* H–Si(100)(2×1) with one Si–H bond per dimer atom, C atom (in C2H4O2; bonded to 3 H and C) of reacted acetic acid (inserted into a surface Si-Si bond), 0.85 nm⁻² coverage: r²SCAN+rVV10 (remark: other products may be lower) minimum C–H bond length 1.09 Å, largest bonded C–H distance 1.10 Å, interatomic distance between bonded C atoms 1.52 Å, height relative to the topmost heavy atom of the surface before adsorption 2.8 Å
* bare Cu(111), reaction Hf(NMe2)4 → C8H23HfN4* + H* (by C-H scission; Hf(NMe2)4 = tetrakis(dimethylamido)hafnium) at a full inhibitor layer of pivalic acid (bound by tBuCOOH → C5H9O2* + ½ H2; 3.4 per nm²), less one molecule per cell,, 1.48 nm² cell: rev-vdW-DF2//r²SCAN+rVV10 (remark: not checked against measurements; the inhibitors move aside, over an unknown barrier) TS energy relative to separated reactants 0.10 eV, activation barrier from the adsorbed state 1.02 eV
* dissociation of adsorbed SiH₄ into adsorbed SiH₃ and H on F-precovered Mo(110) (10.7 F atoms per nm²), 1.12 nm² surface supercell: rev-vdW-DF2 (remark: not checked against measurements; the layer rearranges into a higher form than its reference, and a lower one may exist; an adsorbed state may be short-lived; it may split as it lands; the layer has a lower arrangement that the search missed) ΔE of reaction with adsorbates at infinite separation -1.03 eV
* ThCr2Si2-type SrPd2Sb2 (I4/mmm), r2SCAN structure: r²SCAN + Boltzmann transport with a constant mean free path (remark: this method missed its lab check; the bands' parts of the mean Hall coefficient nearly cancel, so unequal scattering could change even its sign) apparent carrier density 1/(e·abs(⟨RH⟩)) at 295 K 12.2 ×10²² cm⁻³, Hall mobility μH at 295 K per nanometer of mean free path 0.332 cm2/V·s
* β-trisilicon tetranitride, interstitial Ta atom (Taᵢ), global-minimum configuration found for each charge state: DD-r²SCAN (remark: the supercell may bias an open shell's anisotropy; not checked against measurements) lowest principal value of the force dipole tensor at defect charge q = +2, Fermi level at the top of the valence band (positive when it dilates the crystal) 3.8 eV, elastic dipole P_mid (intermediate eigenvalue, positive for outward expansion of the crystal), charge +2, EF = VBM 7.9 eV, maximum eigenvalue of the elastic dipole tensor Pij for q = +2 and EF = E_VBM (positive = expansive) 7.9 eV
* the reactant complex of the gas-phase protolysis Al(CH3)2Cl + (CH3)2NNH2 → Al(CH3N(CH3)NH)(CH3)2 + HCl, singlet: ωB97X-D3(BJ) d(Al–Cl) for the bond broken by the reaction 2.18 Å, Mayer bond order of the Al–Cl bond broken in the reaction 0.95, d(H–N) for the bond broken by the reaction 1.02 Å, Mayer bond order of the H–N bond broken in the reaction 0.97, Al–N separation for the bond created by the reaction 2.06 Å, Mayer bond order of the Al–N bond formed in the reaction 0.52
* β-Ga₂O₃ (space group C2/m) doped with 6.3×10²⁰ cm⁻³ W substituting for 1.67% of the Ga, periodic neutral impurity centers of C1h symmetry, 6 O in the first coordination shell, pristine r2SCAN lattice vectors, non-SOC calculation: TASK on r²SCAN geometries (remark: not checked against measurements) calculated mean energy of the second-lowest majority-spin W d level in the gap (above the valence band edge) 3.87 eV, calculated bottom of the second-lowest majority-spin W d level in the gap (above the valence band edge) 3.86 eV, calculated top of the second-lowest majority-spin W d level in the gap (above the valence band edge) 3.88 eV, filling of the second-lowest majority-spin W d level in the gap 100 %, share on W of the second-lowest majority-spin W d level in the gap 79 %
* unsupported 6-cation-layer slab model of the brookite TiO₂ (001) surface, indexed in a 9.2 × 5.4 × 5.1 Å basis, double-sided HF adsorption, 5 per side per 50 Å² cell: r²SCAN on r²SCAN+rVV10 geometries (remark: not checked against measurements) surface energy σ (mean of both faces, relative to the crystal and free HF at 0 K) -1.2 J m⁻², reaction energy per HF taken up by the bare film (negative if exothermic) -1.436 eV
* Ga₂O₃ with an amorphous structure, H atom (of a hydroxyl; nearest O at 0.975 and 1.74 Å; its O has Ga at 1.87 Å (which has 4 O), Ga at 1.89 Å (4 O)) at an O vacancy holding two H (charge +2; as one H on metal and a hydroxyl; the missing O was bonded to 3 Ga; nearest metals Ga at 1.8 Å, Ga at 1.9 Å, Ga at 2.4 Å, Ga at 3.1 Å and Ga at 3.5 Å): HSE06 on r²SCAN geometries (remark: such values missed their lab check, which had only other elements; a learned potential made the glass) ²H C_Q 0.249 MHz, electric field gradient asymmetry parameter 0.09
* amorphous indium-zinc oxide (1:1 In:Zn), O atom (bonded to 3 In and 1 Zn; 3.03 Å from the defect) at an O vacancy holding one H (charge +1; as H on metal; the missing O was bonded to 1 In and 3 Zn; nearest metals Zn at 1.9 Å, Zn at 2.0 Å, Zn at 2.1 Å, Zn at 2.7 Å and In at 3.0 Å): r2SCAN meta-GGA (remark: not checked against measurements; a learned potential made the glass; includes a lasting rearrangement of the glass; without the cell's charged background, about 0.2 eV higher per unit of positive charge; with the core hole its sign may differ) initial-state O 1s core-level binding energy shift relative to the O average in the defect-free film -0.20 eV, defect-induced initial-state shift in the O 1s binding energy of the same atom -0.08 eV
* the first intermediate in the aqueous cleavage of the Si-O bond of Si(OH)2-O in the ring Si(OH)2O(SiH2O)3 (a cluster model of SiO2) by H3PO4, 3 further explicit waters, etchant at 1 mol/L, associative path; at this point: adduct: ωB97M-V/SMD//B3LYP-D4 Wiberg bond index of the Si–O bond to the leaving group 0.62, IAO partial charge of the central Si 1.87 e, intrinsic atomic orbital (IAO) charge of the departing oxygen -0.99 e
* aqueous conversion of [Co(C6H4O2)(H2O)4] (octahedral, quartet, ligand bound by 2 phenolic O) to [Co(C6H4O2)(H2O)3] (trigonal bipyramidal, quartet, ligand bound by 2 phenolic O), balanced by liquid water; ligand, in any protonation state: catecholate: LC-ωPBE-D3(BJ)/SMD//B3LYP-D4 with no outer waters (remark: not checked against measurements) standard Gibbs free energy change at 25 °C -6.7 kJ mol⁻¹
* ZrAl3-type Pd₃In, DFT-r2SCAN optimised crystal structure: LAK Sharvin conductance per unit area through the (001) plane 0.247 ×10¹⁵ S/m², Sharvin conductance per unit area through the (100) plane 0.280 ×10¹⁵ S/m², Sharvin conductance per unit area through the (110) plane 0.274 ×10¹⁵ S/m², Sharvin conductance per unit area through the (101) plane 0.275 ×10¹⁵ S/m², Sharvin conductance per unit area through the (111) plane 0.277 ×10¹⁵ S/m²
* AlH(CH₃)₂Cl(ads) → AlH(CH₃)Cl(ads) + CH₃(ads) on Al₃Ti(110) with Al termination: harmonic transition-state theory on optB88-vdW//rev-vdW-DF2 (remark: the same calculation in rev-vdW-DF2 missed its lab check on barriers; the saddle is mainly another motion than the bond's breaking) log10 k_fwd (s⁻¹) at 200 °C 9.4, log10 k_fwd (s⁻¹) at 300 °C 9.9, log10 k_fwd (s⁻¹) at 400 °C 10.3, base-10 logarithm of the per-site reverse rate constant in s⁻¹ at 300 °C and unit coverages 7.9
* isolated Sc⁰–Te⁰ atom pair, lowest-lying state found, central collision (b = 0), energy in the centre-of-mass frame: scalar-relativistic PBE0 (remark: not checked against measurements) distance of closest approach r0 at E = 1 eV 1.935 Å, distance of closest approach r0 at E = 3 eV 1.861 Å, distance of closest approach r0 at E = 10 eV 1.692 Å, distance of closest approach r0 at E = 30 eV 1.452 Å, distance of closest approach r0 at E = 100 eV 1.145 Å, distance of closest approach r0 at E = 300 eV 0.863 Å
* clean W(110), (cyclopentadienyl)trimethoxohafnium adsorbed, A = 1.13 nm², P = 10 Pa: transition-state theory on optB88-vdW//r²SCAN+rVV10 (remark: not checked against measurements) lg θeq for molecular adsorption at 250 °C, with no reactions considered 0.0
* a single Co adatom on Ni(111): RPBE d_min(adatom–Ni) at the lowest-energy adsorption site 2.29 Å, Δz from the clean surface's topmost atom, at the most stable binding site 1.75 Å, Bader charge q in the most favorable site 0.19 e, absolute Hirshfeld spin moment of the adatom at its most stable site 2.22 μB, ΔE_hcp-fcc -0.021 eV
* bixbyite diindium trioxide (#206), defect pair of a vacancy on the In sublattice and an interstitial H atom (V_{In}–Hᵢ), charge -1, spin 1/2, on the In site with 6 O at a mean 2.19 Å, about C1 symmetry, nucleus: In with 6 O at 2.13 to 2.25 Å, 2.25 Å from the atom with the most spin: r²SCAN on HSE06 geometries (remark: this charge is never the stable one; the isotropic part lacks core polarization) ¹¹⁵In isotropic hyperfine constant -72.5 MHz, ¹¹⁵In anisotropic HF coupling A_aniso (A∥ = A_iso + 2A_aniso) -2.66 MHz
* (0001)-oriented GaN with three-quarters of a monolayer of fluorine atoms, referenced to the topmost gallium layer, surface Ga atom (bonded to 3 N and 2 F; 1.8 Å below the surface's top heavy atom; one of 3 alike): HSE06 ΔSCF on r²SCAN+rVV10 geometries (remark: its lab check passed, but had no case like this; the slab has an unscreened polarization field; its calibration, in a metal, may not carry over) gallium 2p3/2 ionisation energy referred to the vacuum level and calibrated against one measured line 1125.01 eV
* zinc-blende InP (F-43m), C on P's site, charge -1, Td symmetry, atom: the defect's C, with 4 In as neighbours: r2SCAN meta-GGA Einstein wavenumber ν̃_E in the stiffest direction with the remaining atoms held fixed 514 cm^-1, Einstein wavenumber along the intermediate principal axis (all other atoms fixed) 514 cm^-1, Einstein-oscillator wavenumber ν̃_E for one atom vibrating along its axis of smallest force constant in an otherwise rigid lattice 514 cm^-1
* amorphous gallium-zinc oxide (1:1 Ga:Zn), Zn atom (neighbours O at 1.94, 1.95, 1.98 and 2.11 Å; H at 1.90 Å; nearest metal Zn at 2.69 Å; 1.9 Å from the defect) at interstitial H (charge 0; as H on metal; nearest metals Zn at 1.7 Å, Zn at 1.9 Å, Ga at 3.1 Å, Zn at 3.4 Å and Ga at 3.6 Å): LAK on r²SCAN geometries (remark: a learned potential made the glass; the structure isn't a minimum in HSE06; the isotropic part lacks core polarization; this form is never the stable one in HSE06) ⁶⁷Zn isotropic hf coupling -41.4 MHz, ⁶⁷Zn hyperfine principal value (smallest in magnitude) -32.2 MHz, intermediate-magnitude ⁶⁷Zn A-tensor principal component -37.5 MHz, zinc-67 principal hyperfine parameter A of largest magnitude -54.5 MHz
* CH4 adsorbed on Al-terminated γ-TiAl(110): r²SCAN+rVV10//rev-vdW-DF2 (remark: the same calculation in rev-vdW-DF2 missed its lab check on binding energies; the slab's lower magnetic state isn't used) adsorption Gibbs free energy ΔG_ads(T, p) at T = 200 °C and p = 10 Pa, harmonic approximation 0.68 eV, adsorption Gibbs free energy ΔG_ads(T, p) at T = 300 °C and p = 10 Pa, harmonic approximation 0.83 eV, adsorption Gibbs free energy ΔG_ads(T, p) at T = 400 °C and p = 10 Pa, harmonic approximation 0.98 eV
* gas-phase ion-pair formation e⁻ + Ga(MeCp) → Ga⁺ + MeCp⁻ + e⁻: B2GP-PLYP-D3(BJ)//ωB97X-D3(BJ) (remark: not checked against measurements) thermochemical threshold at 0 K 7.93 eV
* zb-Al₀.₆₇Sc₀.₃₃N:Ge with Ge on 18.8% of cation sites and compensating cation vacancies on 6.25%, fully relaxed, single Al₂₀Sc₁₆Ge₉N₄₈ SQS: HSE06 on r²SCAN+rVV10 geometries (remark: not checked against measurements) energy relative to the wurtzite phase 100.3 meV per formula unit
* amorphous SiO2 with 4.1 OH per nm², C atom (in C2H5; bonded to 3 H and C) of reacted AlEt3 (split into C4H10Al (on O) and C2H5 (on Si)), coverage 0.69 per nm²: r²SCAN on r²SCAN+rVV10 geometries (remark: one small patch, and a learned potential made the glass; the surface is metastable, as it has a lower form; other products may be lower) ground-state Bader charge of C 0.07 e, Bader atomic charge q(C) in the core-hole final state, hole charge counted -1.11 e, adsorbate Bader electron gain in the core-hole state (overstates charge transfer) 0.15
* interstitial H near the interface of Al2O3 on GaN(0001), 1.3 Å into the GaN from interface 1, the Ga face, (0001), of GaN against Al2O3, bonded to 1 N at charge +1, bonded to 1 Ga at charge -1: HSE06 hybrid DFT (remark: one site in one model; shallow levels aren't counted; its depth differs with its charge) equilibrium charge state with EF = E_VBM of GaN 1 e, most stable defect charge when the Fermi energy is at the bottom of the GaN conduction band -1 e
* interstitial O₂ molecule in InGaZnO₄ (amorphous, 3 K/ps cooling), cavity-adjacent position occupied in the 0 charge state by spin-triplet O₂, both O atoms uncoordinated by metal: DD-PBE0 (remark: a learned potential made the glass; not checked against measurements, and a related check on crystals missed; one site in one model) effective correlation energy U 0.32 eV
* gaseous CH3OCH2C(O)CH3: ωB97M-V//ωB97X-D3(BJ) (remark: not checked against measurements; the ion is at best metastable) EA_ad -0.67 eV
* O adatom on a freestanding 1T-phase SnS₂ monolayer: HSE06 hybrid DFT (remark: the same atoms are lower as another defect; not checked against measurements) defect formation energy in the neutral charge state, with the chemical potential set by O₂ gas -0.58 eV
* gaseous NbMe2, name: dimethylniobium: ωB97M-V//ωB97X-D3(BJ) (remark: the doublet is spin-contaminated, so the true gap may differ much) electronic energy of the doublet relative to the quartet 0.32 eV
* gaseous CrOCl2⁻, quartet, anion of: dichlorooxochromium: ωB97X-D3(BJ) Hirshfeld charge on Cr 0.39 e, Hirshfeld charge on O -0.52 e, Hirshfeld net atomic charge on each chlorine -0.43 e, Hirshfeld spin on Cr 2.96, Hirshfeld spin on O -0.08, spin population (Hirshfeld) of each chlorine atom 0.06
* Hf2InC MAX phase (P63/mmc), r2SCAN structure: r²SCAN + Boltzmann transport with a constant mean free path (remark: this method missed its lab check; the mean Hall coefficient's sign depends on the scattering that is assumed; the bands' parts of the mean Hall coefficient nearly cancel, so unequal scattering could change even its sign; so anisotropic that a polycrystal's value can lie far from the mean) ordinary RH (B ∥ a, B → 0, 295 K) -0.474 ×10⁻¹⁰ m³/C, low-field ordinary RH (295 K, H ∥ c) 3.47 ×10⁻¹⁰ m³/C, direction-averaged ordinary low-field Hall coefficient RH at 295 K (negative for electrons) 0.840 ×10⁻¹⁰ m³/C